Simulation summary

- BaIn2P2 [R-3m, no. 166]: PET-OMat-S (machine-learned potential) (remark: without LO-TO splitting) top zone-centre optical mode 256 cm-1
- Au2InSn2Sb [P-4m2, no. 115]: PET-OMAD-S (machine-learned potential) lowest zone-center optical phonon frequency (negative if imaginary) 35.21 cm-1
- KTlS3 [Cmc21], +1.12% shear strain between [001] and [010]: DFT-HSE06 calculated energy band gap 1.78 eV
- MoRu2Ag [P4/mmm, no. 123]: DFT-HSE06 (remark: doubtful: it includes the strain energy of another functional's geometry) formation energy per atom 0.40 eV atom⁻¹
- Ag2NiAl3 [P4/mmm]: HSE12s elastic stiffness constant C33 112.8 GPa, elastic stiffness constant C44 34.63 GPa, ν_VRH 0.327, polycrystalline longitudinal sound velocity 4.870 km s⁻¹, aggregate shear-wave velocity VS 2.467 km s⁻¹, Debye temperature from elastic constants 334.6 K
- GaAl5 [P-6m2, no. 187]: DFT-PBEsol formation energy per atom 0.03 eV atom⁻¹
- Ca3Al2S6 [R3, no. 146]: DFT-r2SCAN ε(0) 8.1
- ordered AgAl0.5Ga0.5SeTe [C2, no. 5]: DFT-PBEsol calculated Eg (direct) 0.601 eV
- BaSr2LaO4 [Cm]: DFT-PBEsol volume per atom 17.5 Å³/atom
- LaLu5WO12 [P1, no. 1]: DFT-r2SCAN (remark: doubtful) electron effective mass 3.49 m_0
- MgCd5S3Se3 [P3m1, no. 156]: DFT-r2SCAN (remark: without LO-TO splitting) top zone-centre optical mode 323 cm-1
- YCoSn2 [Cmcm, no. 63]: DFT-HSE06 lowest zone-center optical phonon frequency (negative if imaginary) 76.31 cm-1
- ordered Ge0.5Si0.5C [R3m, no. 160]: DFT (LDA) volume per atom 10.9 Å³/atom
- ordered In0.2Al0.8As0.2Sb0.8 [R3m, no. 160], -1.5% uniaxial strain along [11-20]: DFT-r2SCAN strain energy Es 1.727 meV atom⁻¹, applied uniaxial stress (σ > 0 for tension) -1.275 GPa
- B19 TiPt: HSE12s+SOC calculated energy band gap 0.00 eV
- Cs2TlInO4 [P2/m, no. 10]: DFT-r2SCAN mean high-frequency relative permittivity 4.651, direction-averaged n(0) 2.157
- K3LuNb2O8 [P-3m1, no. 164]: AM05 (remark: doubtful: it includes the strain energy of another functional's geometry) formation energy per atom -2.67 eV atom⁻¹
- Li2Ba2ZrS5 [C2/m, no. 12], -0.5% biaxial strain in the (001) plane: evGW0@r2SCAN calculated Eg (direct) 2.867 eV
- Mg2ZrO4 [Pbam, no. 55]: DFT-PBEsol volume per atom 11.4 Å³/atom
- Li2SiS3 [Cc]: SevenNet-l3i5 (machine-learned potential) K0 30 GPa
- HfNbSi2As2 [P4mm, no. 99]: DFT-r2SCAN volumetric mass density 7.821 g cm⁻³, mean nearest-neighbour distance 2.641 angstrom, lattice parameter along the a axis 3.540 angstrom, unit-cell parameter c 8.087 angstrom, avg. NN distance at the Hf site (9 neighbors) 2.767 angstrom
- KAg3HfSe4 [P-43m, no. 215]: DFT-r2SCAN lowest zone-center optical phonon frequency (negative if imaginary) 34.54 cm-1, mean high-frequency relative permittivity 4.760, direction-averaged n(0) 2.182, optical anisotropy Δn (ne − no) 0.000
- Ti6Al2InN3 [C2/m, no. 12]: SevenNet-0 (machine-learned potential) volume per atom 13.7 Å³/atom
- MgAu2ZnSn [P3m1, no. 156]: DFT-HSE06 volume per atom 19.9 Å³/atom